r²SCAN+D3(BJ) gives a Ge-on-As substitution in ordered GaP0.75As0.25 [P222_1] (1 out of 4) (remark: doubtful: it includes the strain energy of another functional's geometry) a substitution energy of 1.6 eV. DFT-r2SCAN gives an Al-on-Ga substitution in Ga2Co5Fe [I4/mmm] (1 out of 8) a substitution energy of -0.6 eV. DFT-PBEsol gives a Br-on-Cl substitution in LiH2OCl [Pmma] (1 out of 8) a substitution energy of 0.4 eV. DFT-r2SCAN predicts that a Cd-on-Mg substitution in InScMgCa [F-43m] (1 out of 8) has a substitution energy of -0.6 eV. r²SCAN+rVV10 gives a vanadium-on-Cu substitution in delafossite CuLaO2 (1 out of 8) a substitution energy of 0.0 eV. DFT-PBEsol gives a Sb-on-Si substitution in silica [P6_322] (1 out of 12) a substitution energy of 6.5 eV. DFT-HSE06 predicts that a Ge-on-Al substitution in ordered In0.75Al0.25As0.25Sb0.75 [Pmm2] (1 out of 4) (remark: doubtful: it includes the strain energy of another functional's geometry) has a substitution energy of 1.5 eV. r²SCAN+rVV10 predicts that an In-on-Pb substitution (site 2 of 2) in ordered Cs1.5Rb0.5CdPb [Pm] (1 out of 8) has a substitution energy of 0.7 eV. DFT-r2SCAN gives a Hg-on-In substitution (9-fold site) in In5PtY3 [P31m] (1 out of 15) a substitution energy of 0.0 eV. DFT-HSE06 gives Ir substituting for Si in β-Si3N4 [P63/m] (1 in 18) a substitution energy of 7.7 eV. r²SCAN+D3(BJ) gives In substituting for Sn (site 1 of 3) in HfSn3O8 [Cm] (1 in 9) a substitution energy of 2.4 eV. DFT-PBEsol predicts that a B-on-Si substitution in InCuSiSe4 [I-4] (1 out of 5) has a substitution energy of 1.5 eV. PET-OMat-S (machine-learned potential) gives a Cu-on-Zn substitution in ZnNi4U [F-43m] (1 out of 4) a substitution energy of 0.2 eV. DFT-r2SCAN predicts that Na substituting for Cu (site 1 of 2) in kesterite Cu2ZnGeS4 [I-4] (1 in 10) has a substitution energy of -1.0 eV. DFT (LDA) gives a Li-on-Sn substitution in SnNi3 [P6_3/mmc] (1 out of 6) (remark: doubtful: it includes the strain energy of another functional's geometry) a substitution energy of 1.3 eV. PET-MAD-S 1.6 (machine-learned potential) predicts that Al substituting for Pt (next to 6 Pt and 6 Rh) in Rh5Pt7 [C2/m] (1 in 21) has a substitution energy of -2.3 eV.